Crystal  Space group  System  Functional  Remark  Result
YGa3N4  Pmm2, No. 25  -  BEEF-vdW  without LO-TO splitting  top optical phonon 653 cm⁻¹
VNi2Si3  P-4m2, No. 115  -  SevenNet-l3i5 (machine-learned potential)  without LO-TO splitting  top optical phonon 416 cm⁻¹
TiNb2RuN2  Imm2, No. 44  -  SevenNet-0 (machine-learned potential)  -  energy of formation -0.70 eV per atom
Zn2PbGeP4  I-4  -  DFT (r2SCAN)  -  density 5.084 g/cm³; mean distance to the nearest neighbour 2.386 Å; lattice constant a 5.587 Å; lattice constant c 11.19 Å; mean distance from Ge to its 4 nearest neighbours 2.348 Å; mean distance from Pb to its 4 nearest neighbours 2.595 Å
Li2TlAsCl6  R-3, No. 148  -  MACE-MPA-0 (machine-learned potential)  -  shear modulus (Hill average) 7.90 GPa; Young's modulus (Hill average) 20.50 GPa; elastic constant C11 39.86 GPa; elastic constant C12 13.58 GPa; elastic constant C13 8.34 GPa; elastic constant C33 20.79 GPa
In5P4Sb  Cm, No. 8  under uniaxial strain of +1% in the [100] direction  DFT-PBEsol  without LO-TO splitting  top optical phonon 322 cm⁻¹
SrMgS2O8  P-3m1  -  DFT (r2SCAN)  -  volume 13.1 Å³ per atom
Ni4HgSb  C2/m, No. 12  -  DFT (r2SCAN)  without LO-TO splitting  top optical phonon 222 cm⁻¹